First-principles data

According to OFR2, VWTa2C4 (Cmmm) has a calculated electronic band gap of 0.00 eV. According to PBEsol, BiCa2K2As (P4mm) has a formation energy per atom of -0.77 eV per atom. At the r2SCAN level, Sc4TiO8 (C2/m) shows a hole conductivity effective mass (directional harmonic mean) of 1.743 m₀. According to optPBE-vdW, ZnPtHfMg (F-43m) (pressure: 15 GPa) has a frequency of the lowest Γ-point optical mode (negative values denote imaginary frequencies) of 121.9 cm⁻¹.